formula & symmetry & theory & remark & me* [m₀] \\
\hline
rhombohedral Bi1 Cl12 K4 Nb1 & R-3m & PW91 & doubtful & 2.83 \\